indium zinc oxide (amorphous, 1 In per 2 Zn), Zn atom (bonded to 3 O and 1 H; to 4 O without the defect; 1.69 Å from the defect) at an O vacancy holding one H (charge -1; as H on metal; the missing O was bonded to 1 In and 3 Zn; nearest metals In at 1.9 Å, Zn at 1.9 Å, Zn at 2.3 Å, Zn at 2.4 Å and Zn at 3.6 Å) / r²SCAN (remark: such values missed their lab check; a learned potential made the glass; it may ionize in a larger cell; metals trap two of the electrons, and in HSE06 such forms are almost never as stable as charge +1) / ⁶⁷Zn quadrupolar coupling constant C_Q: 11.3 MHz / quadrupolar asymmetry parameter ηQ: 0.46
InGaZnO4 in the amorphous state, Zn atom (neighbours O at 1.92, 2.00 and 2.08 Å; H at 1.69 Å; nearest metal Ga at 2.99 Å; 1.69 Å from the defect) at an O vacancy holding two H (charge 0; as two H on metals; the missing O was bonded to 1 Ga and 2 Zn; nearest metals Zn at 1.5 Å, Zn at 2.7 Å, Zn at 2.8 Å, Zn at 3.5 Å and Ga at 3.5 Å) / HSE06 on r2SCAN geometries (remark: such values missed their lab check; a learned potential made the glass; the structure isn't a minimum in HSE06; includes a lasting rearrangement of the glass) / ⁶⁷Zn quadrupolar coupling constant C_Q: 20.6 MHz / quadrupolar asymmetry parameter ηQ: 0.56
a-InGaZnO (In:Ga:Zn = 3:1:2), Zn atom (bonded to 4 O; 2.24 Å from the defect) at interstitial H (charge +1; as a hydroxyl; nearest metals Zn at 2.2 Å, Ga at 2.5 Å, Ga at 2.8 Å, Zn at 2.8 Å and In at 3.0 Å) / LAK on r2SCAN geometries (remark: such values missed their lab check; a learned potential made the glass; the sign means little, as η is near 1) / ⁶⁷Zn quadrupolar coupling constant C_Q: 19.3 MHz
a-InGaZnO (In:Ga:Zn = 4:2:3), Zn atom (bonded to 4 O; 3.91 Å from the defect) at interstitial H (charge +1; as a hydroxyl; nearest metals Zn at 2.3 Å, Zn at 2.4 Å, Zn at 2.4 Å, In at 2.5 Å and Ga at 3.0 Å) / HSE06 on r2SCAN geometries (remark: such values missed their lab check; a learned potential made the glass) / ⁶⁷Zn quadrupolar coupling constant C_Q: -19.2 MHz
amorphous In-Ga-Zn oxide (In:Ga:Zn = 1:3:2), Zn atom (bonded to 5 O; 2.45 Å from the defect) at interstitial H (charge -1; as a hydroxyl; nearest metals Zn at 2.4 Å, In at 2.7 Å, In at 2.8 Å, Ga at 2.8 Å and Ga at 3.0 Å) / LAK on r2SCAN geometries (remark: such values missed their lab check; a learned potential made the glass; it may ionize in a larger cell; metals trap two of the electrons, and in HSE06 such forms are almost never as stable as charge +1) / ⁶⁷Zn quadrupolar coupling constant C_Q: -17.6 MHz
a-InGaZnO (In:Ga:Zn = 1:3:6), Zn atom (bonded to 4 O; 4.00 Å from the defect) at interstitial H (charge +1; as a hydroxyl; nearest metals Zn at 2.4 Å, Zn at 2.5 Å, Zn at 2.5 Å, Zn at 2.6 Å and Ga at 2.8 Å) / r²SCAN (remark: such values missed their lab check; a learned potential made the glass) / ⁶⁷Zn quadrupolar coupling constant C_Q: 36.8 MHz / quadrupolar asymmetry parameter ηQ: 0.42
indium zinc oxide (amorphous, 1 In per 5 Zn), Zn atom (bonded to 4 O; 3.44 Å from the defect) at an O vacancy holding one H (charge +1; as H on metal; the missing O was bonded to 4 Zn; nearest metals Zn at 2.0 Å, Zn at 2.1 Å, Zn at 2.2 Å, Zn at 2.6 Å and Zn at 3.6 Å) / r²SCAN (remark: such values missed their lab check; a learned potential made the glass; includes a lasting rearrangement of the glass) / ⁶⁷Zn quadrupolar coupling constant C_Q: 47.9 MHz / quadrupolar asymmetry parameter ηQ: 0.17
amorphous Ga-Zn oxide (Ga:Zn = 5:1), Zn atom (bonded to 4 O; 3.47 Å from the defect) at interstitial H (charge -1; as a hydroxyl; nearest metals Ga at 2.4 Å, Ga at 2.4 Å, Zn at 2.9 Å, Ga at 2.9 Å and Ga at 3.3 Å) / r²SCAN (remark: such values missed their lab check; a learned potential made the glass; metals trap two of the electrons, and in HSE06 such forms are almost never as stable as charge +1) / ⁶⁷Zn quadrupolar coupling constant C_Q: 23.3 MHz / quadrupolar asymmetry parameter ηQ: 0.50
gallium zinc oxide (amorphous, 1 Ga per 2 Zn), Zn atom (bonded to 4 O at 1.92 to 2.13 Å), defect-free, melt-quenched sample 1 / r2SCAN with semicore states (remark: such values missed their lab check; a learned potential made the glass) / ⁶⁷Zn quadrupolar coupling constant C_Q: 24.2 MHz
a-InGaZnO (In:Ga:Zn = 2:1:2), Zn atom (bonded to 4 O at 1.88 to 1.97 Å), defect-free, melt-quenched sample 2 / HSE06 on r2SCAN geometries (remark: such values missed their lab check; a learned potential made the glass) / ⁶⁷Zn quadrupolar coupling constant C_Q: -16.6 MHz
gallium zinc oxide (amorphous, 1 Ga per 5 Zn), Zn atom (bonded to 4 O at 1.90 to 2.01 Å) (the lower in coupling of 2 such), defect-free, melt-quenched sample 2 / LAK on r2SCAN geometries (remark: such values missed their lab check; a learned potential made the glass) / ⁶⁷Zn quadrupolar coupling constant C_Q: -17.3 MHz
amorphous In-Ga-Zn oxide (In:Ga:Zn = 1:2:1), Zn atom (bonded to 5 O at 1.94 to 2.13 Å), defect-free, quenched sample 2 / HSE06 on r2SCAN geometries (remark: such values missed their lab check; a learned potential made the glass) / ⁶⁷Zn quadrupolar coupling constant C_Q: 22.4 MHz
amorphous In-Ga-Zn oxide (In:Ga:Zn = 5:1:3), Zn atom (bonded to 4 O at 1.89 to 2.00 Å), defect-free, quenched sample 2 / HSE06 on r2SCAN geometries (remark: such values missed their lab check; a learned potential made the glass) / ⁶⁷Zn quadrupolar coupling constant C_Q: 21.4 MHz
amorphous In-Ga-Zn oxide (In:Ga:Zn = 1:1:4), Zn atom (bonded to 4 O; to 5 O without the defect; 3.62 Å from the defect) at an O vacancy (charge 0; the missing O was bonded to 1 In, 1 Ga and 1 Zn; nearest metals Ga at 1.4 Å, Zn at 1.5 Å, In at 2.8 Å, Ga at 3.3 Å and Zn at 3.5 Å) / HSE06 on r2SCAN geometries (remark: such values missed their lab check; a learned potential made the glass) / ⁶⁷Zn quadrupolar coupling constant C_Q: -8.7 MHz
a-InGaZnO (In:Ga:Zn = 5:1:6), Zn atom (bonded to 4 O at 1.91 to 2.14 Å), defect-free, melt-quenched sample 4 / r²SCAN (remark: such values missed their lab check; a learned potential made the glass) / ⁶⁷Zn quadrupolar coupling constant C_Q: 27.9 MHz / quadrupolar asymmetry parameter ηQ: 0.67
a-InGaZnO (In:Ga:Zn = 2:1:1), Zn atom (bonded to 4 O; 3.66 Å from the defect) at an O vacancy holding one H (charge -1; as H on metal; the missing O was bonded to 1 In and 2 Ga; nearest metals Ga at 1.9 Å, In at 2.0 Å, Ga at 2.7 Å, Zn at 3.1 Å and Zn at 3.3 Å) / r²SCAN (remark: such values missed their lab check; a learned potential made the glass; it may ionize in a larger cell; metals trap two of the electrons, and in HSE06 such forms are almost never as stable as charge +1) / ⁶⁷Zn quadrupolar coupling constant C_Q: -23.1 MHz / quadrupolar asymmetry parameter ηQ: 0.73
indium zinc oxide (amorphous, 1 In per 1 Zn), Zn atom (bonded to 4 O; 3.16 Å from the defect) at interstitial H (charge -1; as a hydroxyl; nearest metals Zn at 2.5 Å, Zn at 2.6 Å, Zn at 2.7 Å, In at 2.8 Å and Zn at 3.0 Å) / r²SCAN (remark: such values missed their lab check; a learned potential made the glass; it may ionize in a larger cell; metals trap two of the electrons, and in HSE06 such forms are almost never as stable as charge +1; includes a lasting rearrangement of the glass) / ⁶⁷Zn quadrupolar coupling constant C_Q: 22.5 MHz / quadrupolar asymmetry parameter ηQ: 0.48
indium zinc oxide (amorphous, 1 In per 3 Zn), Zn atom (bonded to 4 O at 1.89 to 2.04 Å), defect-free, melt-quenched sample 2 / r²SCAN (remark: such values missed their lab check; a learned potential made the glass) / ⁶⁷Zn quadrupolar coupling constant C_Q: -22.5 MHz / quadrupolar asymmetry parameter ηQ: 0.82
a-InGaZnO (In:Ga:Zn = 1:1:2), Zn atom (bonded to 4 O; 2.89 Å from the defect) at interstitial H (charge -1; as a hydroxyl; nearest metals Ga at 2.4 Å, In at 2.6 Å, Zn at 2.9 Å, Ga at 3.1 Å and Ga at 3.3 Å) / HSE06 on r2SCAN geometries (remark: such values missed their lab check; a learned potential made the glass; metals trap two of the electrons, and in HSE06 such forms are almost never as stable as charge +1; includes a lasting rearrangement of the glass) / ⁶⁷Zn quadrupolar coupling constant C_Q: 17.0 MHz